Calculated properties

Within r2SCAN with HSE06 band edges, the P(Al) defect in cubic Ga7AlAs8 (F-43m, No. 216) (ordered phase of the alloy) is found to have a most positive stable charge of 2 e and a lowest value of q among the stable charge states of 0.00 e.